Cd4CaF10 in I4/mmm, #139; r2SCAN shifted to the HSE06 gap; refractive index at long wavelengths 1.56; electronic permittivity 2.45; refractive index at 589 nm 1.58; birefringence at long wavelengths 0.000; birefringence at 589 nm 0.000; Abbe number 70
Ti3ZrBa4O12 in R-3m, #166; r2SCAN shifted to the HSE06 gap; refractive index at long wavelengths 2.11; electronic permittivity 4.45; refractive index at 589 nm 2.17; birefringence at long wavelengths 0.030; birefringence at 589 nm 0.034; Abbe number 26
Rb2GdErS4 in P-3m1; r2SCAN+rVV10 shifted to the HSE06 gap; refractive index at long wavelengths 2.16; electronic permittivity 4.68; refractive index at 589 nm 2.27; birefringence at long wavelengths 0.087; birefringence at 589 nm 0.110; Abbe number 15
RhMgBa3O6 in R-3c, #167; r2SCAN shifted to the HSE06 gap; refractive index at long wavelengths 2.29; electronic permittivity 5.24; birefringence at long wavelengths 0.415; birefringence at 589 nm 0.983; onset of direct absorption at 1 per μm 1.70 eV; theoretical onset above band gap 0.13 eV